First-principles data

Q: What does r2SCAN meta-GGA give for Y4Ga3Au (Cm) (remark: doubtful: the cell and its end members may not have kept one structure)?
A: The energy of mixing ΔE_mix (reference states: YGa and YAu, both in space group Cmcm) is 37.45 meV per atom.

Task: estimate the PET-OMAD-S (machine-learned potential) result for Y4GaAu3 (Cm, no. 8) (remark: doubtful: the cell and its end members may not have kept one structure).
Answer: energy of mixing ΔE_mix (reference states: YGa and YAu, both in space group Cmcm) 21.09 meV per atom